Calculated properties

According to r²SCAN+rVV10, the (101) face of KSn₄Te₅ [C2/m, #12] has a specific surface energy of 0.27 J/m². According to r²SCAN+rVV10, the (100) face of Cs₂HgTe [Fm-3m, #225] has a specific surface energy of 0.36 J/m².